Calculated properties

According to ωB97M-V//ωB97X-D3(BJ), the gas-phase dissociative electron attachment e⁻ + Cu(allyl) → Cu + allyl⁻ (remark: not checked against measurements) has a thermochemical threshold E_th(0 K) of 1.31 eV.
At the r2SCAN+rVV10 level, the Wulff shape of antipolar orthorhombic (Pbca) ZrO2 (long axis a, with water at a chemical potential of -1.5 eV from a free molecule's energy at 0 K, built from the faces (001), (010), (011), (100), (201), (210), (211)) (remark: not checked against measurements) shows an area share of the (211) faces of 55 %, an area share of the (100) faces of 7 %, an area share of the (001) faces of 11 %, an area share of the (010) faces of 13 %, an area share of the (011) faces of 6 % and an area share of the (201) faces of 9 %.
According to DFT (PBEsol), Pca2₁ Hf₀.₅Zr₀.₅O₂ with 3.12% Mg on cation sites, compensated by vacancies on 1.56% of O sites ((001) film at -3% biaxial strain, one quasi-random Zr16Hf15MgO63 cell, uniform polarization reversal with the polar and spacer layers swapping roles) (remark: not checked against measurements) has a transition-state energy for polarization switching, relative to the initial polar state of 62.0 meV per formula unit, an energy of the polarization-reversed state with respect to the starting state, for a fixed dopant arrangement of 28.1 meV per formula unit and a ferroelectric polarization P_s along c, half of the total reversal 2P_s of 59.2 μC/cm².
At the r2SCAN+rVV10 level, Ti adatom on free-standing monolayer phosphorene shows a stable charge state at midgap Fermi level of 0.00 e.
At the HSE06 hybrid DFT level, Sn₃CuZr₅ in No. 193 (r2SCAN structure) shows a specific Sharvin conductance, (0001) plane of 0.507 ×10¹⁵ S/m², a specific Sharvin conductance, (101̄0) plane of 0.258 ×10¹⁵ S/m², a specific Sharvin conductance, (112̄0) plane of 0.258 ×10¹⁵ S/m² and a specific Sharvin conductance, (101̄1) plane of 0.442 ×10¹⁵ S/m².
According to scalar-relativistic MP2, a pair of neutral S and Mo atoms in vacuum (lowest electronic state found, head-on collision, by centre-of-mass energy) (remark: not checked against measurements; less sure, as one determinant describes the pair poorly) has an apsis of the collision at 1 eV of 1.652 angstrom.
At the r2SCAN+rVV10 level, a free-standing (110) film of 5 cation layers cut from zinc blende (F-43m) GaN (indexed on a 4.5 × 4.5 × 4.5 Å cell, bare) (remark: the same calculation in HSE06 missed its lab check; the k-mesh can miss a band edge) shows an ionization energy from the bulk VBM averaged over both surfaces of 6.25 eV.
According to r2SCAN + Boltzmann transport with a constant mean free path, alpha-AuSe (r2SCAN structure, axes b < c < a) (remark: this method missed its lab check; without dispersion, so weakly bound layers or chains may lie too far apart; the bands' parts of the mean Hall coefficient nearly cancel, so unequal scattering could change even its sign; so anisotropic that a polycrystal's value can lie far from the mean; numerically unsure, as it hardly conducts in one direction) has a Hall carrier density at 295 K from the absolute value of the average Hall coefficient of 0.625 ×10²² cm⁻³.